Simulation summary

When Pd2CeLiAs2 in P-3m1, No. 164 is calculated with r²SCAN, the equilibrium crystal shape (ECS) elongation is 1, the equilibrium crystal shape (ECS) flatness is 1.45, the area fraction of the dominant facet family in the Wulff shape is 54 %, the average surface energy of the equilibrium crystal shape is 0.81 J m⁻², the formation energy of a 5 nm nanoparticle is -0.860 eV atom⁻¹ and the sphericity of the Wulff shape is 0.88.
We ran r²SCAN on NiAs-type SnPt and found that its net spin moment is 0.0 μB per atom.
When Ba on K's site in K4SrU3O12 in Im-3m is calculated with the study of a defect in HSE06 (with r²SCAN's lattice and size correction), the HSE06 energy separation between the deepest defect level and the nearest band edge is 1.32 eV and the HSE06 donor transition level of the dopant below the conduction-band minimum is 1.32 eV.
We ran r²SCAN+U on Ca16Cr15SeO48 in P-1 and found that its cell volume per atom is 11 Å3/atom.
We ran r²SCAN+rVV10 on Sn6HfTe8 in R-3, No. 148 and found that its net spin moment is 0.0 μB per atom.
When SnMgBi2O6 in R3, No. 146 is calculated with G0W0 with spin-orbit coupling, the computed bandgap is 4.1 eV.
We ran HSE06 on AlLiNa2P2 in Cmce, No. 64 and found that its computed minimum direct energy gap is 2.66 eV.
When Ga2ZnGeO6 in R3, No. 146 is calculated with r²SCAN, the ΔEf is -1.9 eV atom⁻¹.
We ran r²SCAN on the (0001) surface of YPt2Sn in P63/mmc and found that its E_surf is 1.4 J m⁻².
We ran r²SCAN on Cu6Pd(11-23) surface in R-3m, No. 166 and found that its E_surf is 1.7 J m⁻².
When BiTi3Te(110) surface in P4/nmm, No. 129 (slab: large) is calculated with r²SCAN, the ΔE_COOH* (r2SCAN) is -2.72 eV, the ΔE_HCOO* (r2SCAN) is -3.55 eV and the adsorption energy of COOH relative to that of HCOO at the r²SCAN level is 0.831 eV.
We ran r²SCAN on BeTi6Te2 in P-62m, No. 189 and found that its ΔEf is -0.5 eV atom⁻¹.